Simulation summary

crystal & theory & remark & Ti-Si distance to the leaving ligand in the reactant [Å] & total Wiberg-Mayer bond order to the leaving ligand & relaxed force constant of the bond that breaks [N/m] & Bader charge on the leaving ligand in the reactant [e] & electronic dissociation energy to unrelaxed fragments [kJ/mol] \\
\hline
gas-phase reaction Ti(SiH3)(OMe)3 → Ti(OMe)3 + SiH3 & PBE0-D3(BJ) & - & 2.580 & 0.87 & 111 & -0.35 & 226 \\
gas-phase reaction Ti(SiH3)4 → Ti(SiH3)3 + SiH3 & PBE0-D3(BJ) & a species has a lower, rearranged form & 2.600 & 0.93 & 105 & -0.34 & 170 \\